Crystal; Space group; Method; Bulk modulus B [GPa]
MnIrB4; Pmm2; PET-OMat-S (machine-learned potential); 277
ordered Sn0.75Si0.25O2; P2/m; r²SCAN; 229
ordered Si0.375Ge0.625; P-43m; GGA-PBE; 71
In2AsO5; P-1; MACE-MPA-0 (machine-learned potential); 82
RhCo2Ni; Pmm2; PET-OMat-S (machine-learned potential); 155
Ba3MgZn2B3O9F3; R3; SevenNet-l3i5 (machine-learned potential); 78
TiNbC2; P2/m; PET-OMAD-S (machine-learned potential); 252
ordered W0.5Mo0.5Te2; P-6m2; optB88-vdW; 37